Crystal & Space group & Case & Method & Remark & Substitutional energy [eV] \\
\hline
rutile GeO$_2$ & P4$_2$/mnm & Te$_\text{Ge}$ defect, 1/8 substitution & DFT (r2SCAN) & doubtful & 4.94 \\
La$_3$Cu$_4$Al$_4$ & I$\bar{4}$2m & Ni$_\text{Cu}$ defect, 1/12 substitution & PET-OMat-S (machine-learned potential) & - & -0.37 \\